First-principles data

compound, symmetry, system, method, remark, result
quartz (silica), P3_221, "yttrium replacing silicon, charge +1, spin 1, about C1 symmetry, nucleus: O with 2 Si at 1.61 Å, 5.17 Å from the atom with the most spin", hybrid DFT (HSE06), "a lower, rearranged state exists", principal ¹⁷O hyperfine value (smallest in size) 6.40 MHz; principal ¹⁷O hyperfine value (middle in size) 6.46 MHz; principal ¹⁷O hyperfine value (largest in size) -18.6 MHz; core-polarization part of the isotropic ¹⁷O hyperfine coupling 6.88 MHz
clean a-InGaZnO4 slab, -, "surface O atom (bonded to H, Zn, In and Ga; donating an H bond to O; 1.9 Å below the adsorbate-free surface's top heavy atom) beside reacted H2O (split into OH (on Ga and In) and H (on O)), at a coverage of 0.86/nm²", r2SCAN+rVV10, "one small patch, and a learned potential made the glass; other products may be lower", bond length O-H 0.98 Å; bond length O-Zn 2.04 Å; bond length O-In 2.24 Å; bond length O-Ga 2.26 Å; hydrogen-bond length from H to its acceptor (donated to O) 2.12 Å
otherwise clean GaAs(001)-β2(2×4), -, "reaction CH3* + H* → CH4(g) (recombinative desorption) at a threefold atom at the trench's edge and the dimer atom that it bears (Ga-CH3 and As-H), 2.55 nm² cell", RPBE//r2SCAN+rVV10, r2SCAN+rVV10 missed its lab check on barriers; a higher saddle may lie on the way; the surface rearranged as it relaxed, activation barrier 1.65 eV; reverse barrier (from the adsorbed products) 2.04 eV
Ga-Zn-O in the amorphous phase (Ga:Zn at. ratio 1:1), -, metal with a share of the trapped electrons at interstitial H (charge -1; with two electrons trapped on metals), DFT (r2SCAN), such values missed their lab check; a learned potential made the glass; some sites may ionize in a larger cell; most sites include a lasting rearrangement of the glass; most sites are probably less stable than at charge +1, size of the quadrupole coupling C_Q of ⁷¹Ga (highest of 6 sites where that is Ga) 38.5 MHz; scatter (1σ) of the size of the quadrupole coupling C_Q of ⁷¹Ga (over 6 sites where that is Ga) 7.1 MHz